reaction Ru(C6H6)(chd)(g) + 12 NH3(g) → Ru(s) + 12 HCN(g) + 19 H2(g), chd: 1,3-cyclohexadiene / ωB97M(2) with measured sublimation enthalpies (remark: the same calculation in ωB97M-V missed its lab check) / ΔH(298 K) of reaction 20.46 eV
HfO2 [Pca2_1, orthorhombic], Ta-for-Hf substitution / HSE06 hybrid DFT (remark: spin-orbit coupling matters here, and is left out; less sure for a partly filled d or f shell; an unsure finite-size correction; the host's gap may be too narrow; this method missed its lab check) / charge-state transition level (−5/−3) referenced to the VBM 5.64 eV / charge-state transition level (−5/−3) under the CBM 0.44 eV
the reaction RuCl2(CO)3* → RuCl2(CO)2* + CO* on Al-terminated RuAl(100) / harmonic transition-state theory on rev-vdW-DF2 (remark: this method missed its lab check on barriers; it probably has a faster way to split) / log10 of the forward rate constant in s⁻¹ at 200 °C 4.1 / log10 of the forward rate constant in s⁻¹ at 300 °C 5.4 / log10 of the forward rate constant in s⁻¹ at 400 °C 6.3 / log10 kb (s⁻¹ per site, unit coverages) at 300 °C 4.2 / log10 of the reactive sticking probability at 300 °C 0.0
AlCo [Pm-3m, cubic], unsupported 1-nm-thick nanosheet with (110) faces, made, 5-atomic-layer-thick film / RPBE on rescaled PBEsol geometries (remark: not checked against measurements) / energy ΔE above the bulk crystalline phase (T = 0 K) 0.289 eV atom⁻¹ / (E − E_bulk)/A at 0 K (A the nominal surface area) 1.99 J/m²
TiC [Fm-3m, cubic], interstitial Au diffusion / PBEsol on r2SCAN geometries (remark: not checked against measurements) / migration barrier in all three dimensions 4.44 eV / formation energy of the highest transition state for Au migration, referenced to bulk Au 11.86 eV / energy cost of the true interstitial over the most stable form, where it replaces a host atom on its site 4.13 eV / activation energy for migration as a true interstitial, with no stop on a host atom's site 0.68 eV
amorphous InGaZnO4 of low density (5.24 g/cm³), O atom (bonded to 1 In, 1 Ga and 1 Zn; 3.78 Å from the defect) at interstitial H (charge +1; as a hydroxyl; nearest metals Zn at 2.7 Å, Zn at 2.7 Å, Zn at 2.7 Å, Zn at 3.5 Å and In at 3.8 Å) / r2SCAN meta-GGA (remark: not checked against measurements; a learned potential made the glass; without the cell's charged background, about 0.2 eV higher per unit of positive charge; with the core hole its sign may differ) / ΔEB(O 1s, initial state) with respect to the pristine-film O average -0.36 eV / initial-state contribution to the O 1s binding energy shift, referenced to the same atom with no defect present -0.13 eV
In-Zn-O in the amorphous phase (In:Zn at. ratio 1:1), O atom (neighbours Zn at 1.91 Å (which has 4 O), Zn at 1.95 Å (4 O), In at 2.09 Å (6 O)), quenched sample no. 2, free of defects, convolved with a 1 eV broadening function, energies calibrated on the observed peak of ZnO / r2SCAN with a full core hole (remark: such values missed their lab check; a learned potential made the glass) / O K-edge absorption onset at a cross section of 0.25 Mb 531.27 eV / absorption-weighted mean photon energy ⟨E⟩ at the O K edge from 528 to 548 eV 538.46 eV / location of the 1st of 3 maxima in the O K-edge absorption cross-section 533.3 eV / photon energy of O K-edge absorption peak 2 of 3 537.4 eV / O K-edge absorption peak energy (3rd of 3 peaks) 546.9 eV
amorphous In-Ga oxide (In:Ga = 1:5), H atom (neighbours Ga at 1.84 Å (which has 5 O); nearest O at 2.57 and 2.64 Å; H at 0.884 Å) at an O vacancy holding two H (charge +1; as H2; the missing O was bonded to 3 Ga; nearest metals Ga at 2.2 Å, Ga at 2.2 Å, Ga at 2.5 Å, In at 3.5 Å and Ga at 3.7 Å) / LAK on r2SCAN geometries (remark: a learned potential made the glass; it may ionize in a larger cell; this form is never the stable one in HSE06) / s-channel spin population in the atom's projector augmented-wave sphere 0.045 electrons
Sb substituting for W in free-standing monolayer 2H-WSe2 / dielectric-dependent range-separated hybrid r2SCAN (remark: a charge is only barely stable; such values missed their lab check) / charge-state transition level (−2/−1) referenced to the VBM 2.52 eV / charge-state transition level (−2/−1) under the CBM 0.05 eV / CTL (-1/-2) w.r.t. vacuum -3.24 eV
InAs [F-43m], intrinsic stacking fault on (111), with 10×10²⁰ free electrons per cm³ / HSE06 on r2SCAN geometries (remark: not checked against measurements) / fault energy per unit area 39.4 mJ/m²
amorphous In2O3, defect-free / r2SCAN with semicore states (remark: such values missed their lab check, which had only other elements; a learned potential made the glass) / mean absolute ¹¹⁵In quadrupolar coupling constant C_Q averaged over 4 quenched samples 212 MHz / average magnitude of the ¹¹⁵In quadrupole coupling constant C_Q, lowest of 4 melt-quenched structures 204 MHz / mean absolute ¹¹⁵In quadrupolar coupling constant C_Q (maximum of 4 quenched samples) 216 MHz / scatter (1σ) of the mean size of the quadrupole coupling C_Q of ¹¹⁵In (over 4 quenched samples) 5 MHz
added P atom in a-W2N, inserted into the largest voids, then relaxed, average over sites / r2SCAN meta-GGA (remark: this method missed its lab check; a learned potential made the glass; some hops end in hardly any well; the glass settled further at some sites; single hops understate the barrier to diffusion) / Em of the easiest single hop 1.81 eV / insertion energy at the transition state of the easiest hop, with respect to bulk P 1.01 eV
As-site-doped GaAs (F-43m) with 3.4×10²⁰ Se atoms per cm³ (1.56% of that sublattice), periodic dopants in the neutral charge state, lattice vectors of the r2SCAN-relaxed undoped host, spin-orbit effects omitted / TASK on r2SCAN geometries (remark: the same calculation in HSE06 missed its lab check) / calculated energy gap change due to doping, between the band edges of host character -0.036 eV
MgO [Fm-3m], interstitial H, charge +1, C3v symmetry, local vibrational mode: the highest of 2, mainly a stretch of O-H / PBEsol at r2SCAN's lattice / harmonic wavenumber ν̃ 3218 cm-1
Pt3La7 [P6_3mc, hexagonal], cell and coordinates from the r²SCAN meta-GGA / r2SCAN meta-GGA / Fermi velocity averaged over the Fermi surface 2.15 ×10⁵ m/s
hydroxylated rutile SnO2(110) with 4.7 on-top OH and 4.7 bridging OH per square nanometre, reaction O-H* + Sn(NMe2)4 → O-Sn(NMe2)3* + HNMe2 (first ligand exchange), A = 1.29 nm² per surface cell / rev-vdW-DF2//r2SCAN+rVV10 (remark: not checked against measurements; other bonds change too; sensitive to the slab's thickness) / reaction energy from separated reactants to separated products -0.96 eV / energy of reaction from isolated reactants to adsorbed products, before any product desorbs -1.66 eV / product desorption energy 0.70 eV
P21/c HfO2 with 6.25% of the cations replaced by Al, charge-balanced by O vacancies at 1.56% site concentration, on a (001) polar-phase template at -3% epitaxial strain, in its own energetically favored orientation, one Hf30Al2O63 quasirandom configuration / HSE06 on r2SCAN+rVV10 geometries (remark: not checked against measurements) / highest occupied level relative to that of the polar Pca2_1 film, aligned at the anions -0.05 eV / conduction band edge relative to that of the polar Pca21 film, with levels aligned at the anions -0.12 eV
gas-phase reaction Zr(NH2)2(NMe2)2 → Zr(NH2)2(NMe2) + NMe2 / a collision-limit estimate on ωB97M(2)//PBE0-D3(BJ) (remark: not checked against measurements) / common logarithm of an upper bound on the high-pressure-limit rate constant in s⁻¹ at 200 °C -21.2 / common logarithm of an upper bound on the high-pressure-limit rate constant in s⁻¹ at 300 °C -14.2 / common logarithm of an upper bound on the high-pressure-limit rate constant in s⁻¹ at 400 °C -9.2
Al3Ru2 [I4/mmm, tetragonal], interstitial F diffusion, in the (001) plane, along the fastest direction, HF and H2 at 1 bar each, hypothetical dilute solid solution with no compound phases / PBEsol + harmonic transition-state theory on rescaled r2SCAN geometries and vibrations (remark: not checked against measurements; the barrier differs much at the rougher settings that chose the path) / log₁₀[Φ/(atoms m⁻¹ s⁻¹)] at 100 °C -24.8 / log₁₀[Φ/(atoms m⁻¹ s⁻¹)] at 400 °C -5.9 / log₁₀[Φ/(atoms m⁻¹ s⁻¹)] at 800 °C 2.9
binding of the C2H4NO2⁻ anion to [Cu(H2O)6]²⁺ yielding [Cu(C2H4NO2)(H2O)4]⁺ + 2 H2O in water, ligand, in any protonation state: glycinate / ωB97M-V/SMD//B3LYP-D4 with no outer waters (remark: this method missed its lab check; the method's mean absolute error on like measurements is 8.1 log units) / lg K for complex formation at 25 °C 18.2 / standard Gibbs free energy of reaction at 25 °C -103.9 kJ mol⁻¹
otherwise H-covered Ge(110), reaction Si4H10(g) → Si2H5* + Si2H5* (dissociative adsorption) at two bonded surface atoms (bare Ge and bare Ge), 1.36 nm² cell / rev-vdW-DF2//r2SCAN+rVV10 (remark: r2SCAN+rVV10 missed its lab check on barriers) / transition-state energy relative to the adsorbed state 0.87 eV / TS energy vs. separated reactants 0.31 eV / reverse activation barrier Ea(rev) 1.97 eV / Ea,overall (largest energy increase from any state to a later one) 0.87 eV
clean GaAs(001) β2(2×4), reaction H2S(g) → SH* + H* (dissociative adsorption; SH goes to the Ga atom and H to the As atom) at a threefold atom at the trench's edge and the dimer atom that it bears (bare Ga and bare As), A = 2.55 nm² per surface cell / r2SCAN+rVV10 (remark: this method missed its lab check on barriers) / transition-state energy relative to the adsorbed state 0.73 eV / TS energy vs. separated reactants -0.06 eV / reverse activation barrier Ea(rev) 1.02 eV
O-deficient site (V_O) with added S close to the a-Al2O3/a-InGaZnO4 interface, at a depth of 0.7 Å in amorphous InGaZnO4 from interface 2 / r2SCAN meta-GGA (remark: one site in one model; a metastable level in HSE06; the glass itself may hold the carrier; a nearby site is lower; a lower state of another sort isn't counted; includes a wider rearrangement of the stack; an unsure charge correction; the same calculation in HSE06 missed its lab check) / +3/+2 CTL referenced to the VBM of amorphous InGaZnO4 0.49 eV
amorphous Al2O3 with 7.2 OH per nm², dicarbonyl(cyclopentadienyl)cobalt adsorbed, 1.11 nm² cell / r2SCAN+rVV10 (remark: not checked against measurements; includes a surface proton's move; one patch of a glass that a learned potential made; the slab has a lower form) / molecular adsorption energy (negative if bound) -0.93 eV